When Ga$_\text{Si}$ in Be$_{2}$Al$_{5}$Si$_{2}$As$_{9}$ (C222$_{1}$, No. 20) is calculated with derived from HSE06, and from the study of a defect (r2SCAN, against HSE06's band edges), the formation energy ΔE$_{f}$ of the ionised Ga dopant at the VB maximum is 0.67 eV. We ran DFT-HSE06 on Tl$_{3}$TaO$_{4}$ (Pmn2$_{1}$, No. 31) and found that its calculated energy band gap is 2.96 eV. When Y$_{2}$Pt (Pnma, No. 62) is calculated with DFT-r2SCAN, the formation enthalpy is -1.00 eV atom⁻¹. We ran DFT-r2SCAN on ZrTa2C3 (P-3m1) and found that its volume is 11.7 Å³/atom. When YB$_{3}$S$_{6}$ (P$\bar{3}$1c, No. 163) is calculated with a learned potential, on a structure that the potential relaxed and DFT didn't, the mean atomic volume of the structure optimised with a machine-learned potential and not with DFT is 25.53 Å³/atom, the MLIP formation energy (MLIP-relaxed structure, no DFT relaxation) is -0.894 eV atom⁻¹ and the ML-potential decomposition energy (negative if stable, structure relaxed by the potential and not by DFT) is 100 meV per atom. We ran a learned potential, on slabs that it relaxed and DFT didn't on Hf$_{4}$Ir$_{7}$Ge$_{6}$ (Im$\bar{3}$m, No. 229) and found that its mean surface energy γ of the equilibrium morphology (slabs relaxed by ML force field, not by DFT) is 2.17 J/m2, its Wulff area fraction of the main facet family from slabs relaxed with a machine-learning potential but not with DFT is 61 %, its Wulff shape flatness (MLIP-relaxed slabs, no DFT relaxation) is 1, its Wulff shape elongation (MLIP-relaxed slabs, no DFT relaxation) is 1 and its sphericity of the equilibrium crystal shape from slabs relaxed with a machine-learning potential rather than DFT is 0.95. We ran DFT-r2SCAN on KNa$_{3}$GeNb$_{2}$TeO$_{12}$ (R3, No. 146) and found that its ρ is 4.95 g/cm^3, its decomposition energy (negative if stable) is 48 meV per atom and its cohesive energy (E$_{coh}$) is 5.03 eV atom⁻¹. We ran RPBE on LuSc$_{3}$Sb$_{4}$(100) (Pm$\bar{3}$m, No. 221) (slab: large) and found that its E$_{ad}$ of O using RPBE is -0.53 eV.